First-principles data

Task: estimate the HSE06 ΔSCF on r2SCAN+rVV10 geometries result for a surface N atom (bonded to 2 Si, and to Zn of the adsorbate; 0.2 Å below the adsorbate-free surface's top heavy atom; N-Si 1.69 to 1.73 Å, N-adsorbate Zn 1.95 Å) beside reacted ZnEt2 (split into C2H5Zn (on N and Si) and C2H5 (on Si)) on adsorbate-free β-Si3N4(0001) (coverage 0.67 per nm²) (remark: its lab check passed, but had no case like this; the surface is metastable, as it has a lower form; other products may be lower).
Answer: N 1s core-electron binding energy (CEBE) from the adsorbate-free substrate's vacuum level on a scale anchored to one measured line 402.14 eV and ΔEB(N 1s) relative to the substrate line -0.52 eV

Q: What does PBEsol ΔSCF on r2SCAN+rVV10 geometries give for an N atom (in C11H24N3Zr; bonded to 2 C and Zr; accepting an H bond from O; one of 2 alike) of reacted ZrCp(NMe2)3 (turned into C11H24N3Zr (with H from the slab, on O)) on hydroxylated α-cristobalite SiO2(101) (single silanols, 4.9 OH/nm²) (coverage 0.61 per nm²) (remark: its lab check passed, but had no case like this; other products may be lower)?
A: The N 1s core-electron binding energy (CEBE) from the adsorbate-free substrate's vacuum level on a scale anchored to one measured line is 403.23 eV.